{"formula": "MnCdPI", "sg": "P3m1", "case": "(112̄0)-oriented surface, d_slab = 5.9 Å", "xc": "DFT (PBE)", "remark": "doubtful: the cells may differ in a second way, such as a distortion that only some of them made, so their differences needn't come from the stated change", "E_vac − EF [eV]": 4.62}
{"formula": "ordered Ge₀.₂₅Si₀.₇₅O₂", "sg": "C2", "case": "neutral interstitial oxygen (Oᵢ), cell size N_atoms = 24", "xc": "DFT (r2SCAN)", "maximum host-atom displacement [Å]": 0.808}
{"formula": "lithium metagallate", "sg": "P4₁2₁2", "case": "(001)-oriented surface, d_slab = 8.0 Å", "xc": "DFT (PBEsol)", "average nearest-neighbor distance [Å]": 1.831, "film thickness (nucleus to nucleus) [Å]": 6.594, "minimum interatomic distance [Å]": 1.740}
{"formula": "MgTiTa2O8", "sg": "P2", "case": "Ru substituting for Ta (6-fold site), 1 in 4", "xc": "DFT (r2SCAN)", "total spin magnetic moment of the cell [Bohr magnetons]": 3, "maximum site-projected spin moment [Bohr magnetons]": 1.497}
{"formula": "Bi4Sb3AsSe6Te6", "sg": "Pm", "xc": "PET-OMat-S+D3(BJ) (machine-learned potential)", "K0 [GPa]": 35}
{"formula": "CsRbI2", "case": "(11-20) film, about 11 Å thick ({110} on the underlying cubic axes), with Tl for the outermost Rb", "xc": "DFT-LDA", "calculated lowest direct bandgap [eV]": 3.345}
{"formula": "chalcopyrite copper indium selenide", "case": "(110)-oriented surface, d_slab = 6.1 Å", "xc": "DFT-LDA", "E_vac − E_CBM [eV]": 4.70, "experiment": "CuInSe2 (chalcopyrite, I-42d): electron affinity 4.58 eV (300 K)"}
{"formula": "Hg₂ZnTe₃", "sg": "P1", "case": "arsenic substitutional on tellurium (AsTe) (site 5 of 6), substituted fraction x = 1/12", "xc": "DFT (r2SCAN)", "energy of substitution [eV]": 0.96}
{"formula": "Sn5GeSi6P12", "case": "sheet", "xc": "DFT (PBEsol)", "alloy formation energy referenced to the corresponding GeSiP₂ and SnSiP₂ sheets [meV/atom]": 2.504}
{"formula": "hcp Y", "sg": "P63/mmc", "case": "(0001) surface, 16.7 Å film", "xc": "DFT (PBEsol)", "density of states within about 0.2 eV of the Fermi energy [states/eV per atom]": 2.229}
{"formula": "osmium diantimonide", "case": "(100) surface slab, thickness ≈ 9 Å, Bi substituted for the outermost Sb", "xc": "DFT (PBEsol)", "average nearest-neighbor distance [Å]": 2.592, "geometric thickness (center to center of the outermost atoms) [Å]": 8.482, "nearest-neighbour distance from a substitution site to the rest of the slab [Å]": 2.643}
{"formula": "In₅N₂P₃", "sg": "Cm", "case": "lead substitutional on indium (PbIn) (site 4 of 5), substituted fraction x = 1/15", "xc": "DFT (r2SCAN)", "energy of substitution [eV]": 1.35}